First-principles data

With ωB97X-D3(BJ), we obtain for an intermediate of the gas-phase ligand exchange Rh(EtCp)(CO)2 + AlH3 → RhH(CO)2 + AlH2(EtCp) (total spin 0, having both the existing and the new bonds) a Rh-C internuclear distance for the bond broken in going from reactants to products of 2.29 angstrom, a Mayer bond order for the rhodium–carbon bond that undergoes cleavage in the reaction of 0.68, an Al-H internuclear distance for the bond broken in going from reactants to products of 1.78 angstrom, a Mayer bond order for the aluminum–hydrogen bond that undergoes cleavage in the reaction of 0.36, a Rh-H bond distance (bond that forms during the reaction) of 1.65 angstrom and a Rh-H Mayer bond order (bond formed by the reaction) of 0.56. With ωB97X-D3(BJ), we obtain for the transition state of the gas-phase ligand exchange Rh(EtCp)(chd) + Al(CH3)3 → Rh(CH3)(chd) + Al(EtCp)(CH3)2 (singlet path, step 1 of 2; chd: 1,3-cyclohexadiene) a Rh-C internuclear distance for the bond broken in going from reactants to products of 2.24 angstrom, a Mayer bond order for the rhodium–carbon bond that undergoes cleavage in the reaction of 1.18, an Al-C internuclear distance for the bond broken in going from reactants to products of 2.00 angstrom, a Mayer bond order for the aluminum–carbon bond that undergoes cleavage in the reaction of 0.94, a Rh-C bond distance (bond that forms during the reaction) of 2.76 angstrom and a Rh-C Mayer bond order (bond formed by the reaction) of 0.17.